RPBE predicts that Cl bound to a monovacancy in nickel (Ni) in No. 225 (ferromagnetic, Cl next to 12 Ni) has a Cl LVM energy (lowest of 3 modes, fixed host) of 12 meV, a Cl LVM energy (middle of 3 modes, fixed host) of 12 meV and a highest Cl vibrational frequency ħω in the rigid-lattice approximation of 17 meV.